BaLaFeRuO6 (I-4) by mBEEF => DOS near E_F (about ±0.4 eV) 0.234 states/eV per atom, electron spin polarization in an energy window around E_F -99.13 %, highest spin magnetic moment among all atomic sites 3.960 μ_B
MnFe2PtPd2 (P4mm), on the lattice of MnFe2PtNi2 by DFT-r2SCAN => DOS near E_F (about ±0.4 eV) 0.575 states/eV per atom, highest spin magnetic moment among all atomic sites 3.925 μ_B